DFT results

At the SevenNet-0 (machine-learned potential) level, Fe2Co3Pt7Cu2 (space group P4mm) shows a ΔE$_f$ of -0.13 eV/atom.
According to DFT-PBEsol, SnCdZnO$_3$ (space group P3m1) has a ΔE$_f$ of -1.11 eV/atom.
At the BLYP level, TiHf2NbO8 (space group C2/m) (remark: doubtful: it includes the strain energy of another functional's geometry) shows a ΔE$_f$ of -3.44 eV/atom.
At the DFT-r2SCAN level, PtPdIr$_2$Si$_4$ (space group Pm) (remark: doubtful: it includes the strain energy of another functional's geometry) shows a ΔE$_f$ of -0.72 eV/atom.
At the r2SCAN+D4 level, InLi3O2 (space group Cmme) shows a ΔE$_f$ of -1.34 eV/atom.
At the MACE-MPA-0 (machine-learned potential) level, HfFe$_2$C (space group Fm$\bar{3}$m) shows a ΔE$_f$ of 0.81 eV/atom.
According to DFT-PBEsol, KNaH$_2$Te$_2$ (space group Pm) (remark: doubtful: it includes the strain energy of another functional's geometry) has a ΔE$_f$ of -0.40 eV/atom.
According to SevenNet-l3i5 (machine-learned potential), AlGa$_3$PAs$_3$ (space group Pm) has a ΔE$_f$ of -0.41 eV/atom.
According to DFT-r2SCAN, Ni$_7$Al$_2$Sn$_2$ (space group P$\bar{6}$m2) (remark: doubtful: it includes the strain energy of another functional's geometry) has a ΔE$_f$ of -0.25 eV/atom.
At the SevenNet-l3i5+D3(BJ) (machine-learned potential) level, NaLaHf$_2$O$_6$ (space group I$\bar{4}$2m) shows a ΔE$_f$ of -3.34 eV/atom.
At the DFT-PBEsol level, Mn2ZnS3 (space group C2/c) (remark: not the ground state) shows a ΔE$_f$ of -0.47 eV/atom.
At the DFT (LDA) level, AlBNP (space group P-6m2) shows a ΔE$_f$ of -0.60 eV/atom.